First-principles data

HfTiSe3 (#2)
functional: r2SCAN+rVV10
maximum magnetic moment on an individual atom: 0.97 μB
magnetisation μ0M: 0.00 T
absolute DOS spin polarization at EF: 0.00 %
energy of the lowest non-ferromagnetic order relative to the ferromagnetic state: -36 meV per magnetic atom